{"compound": "InGaSSe₂", "space_group": "Cc, No. 9", "method": "LDA", "remark": "doubtful: it includes the strain energy of another functional's geometry", "Ga₂SSe₂–In₂SSe₂ mixing energy (Imm2 endmembers as reference) [meV per atom]": -1.783}
{"compound": "In₃GaS₂Se₄", "space_group": "P1, No. 1", "method": "LDA", "remark": "doubtful: it includes the strain energy of another functional's geometry", "Ga₂SSe₂–In₂SSe₂ mixing energy (Imm2 endmembers as reference) [meV per atom]": 2.016}